| Compound | Symmetry | System | Functional | Remark | Result |
|---|---|---|---|---|---|
| Sn2SSe | - | sheet, on the lattice of Pb2SSe | DFT-PBE | doubtful: the k-points may have missed a band edge, or a crossing of bands | E_vac − E_CBM 3.56 eV |
| rhombohedral Mo6NiTe8 | R-3 | - | SevenNet-l3i5 (machine-learned potential) | without LO-TO splitting | top zone-centre optical mode 221 1/cm |
| monoclinic Mg2CdZn3O6 | Cm | -0.75% uniaxial strain along [001] | DFT-r2SCAN | - | a 12.04 Å; cell parameter along the b axis 3.311 Å; cell length c 7.731 Å; density ρ 5.037 g/cm^3; average nearest-neighbor distance 1.982 Å; shortest Cd–neighbor distance in the first coordination shell 2.155 Å |
| orthorhombic AsNbO4 | Pna2_1 | +2.4% uniaxial strain along [001] | DFT-PBE | - | electron band mass 2.48 mₑ |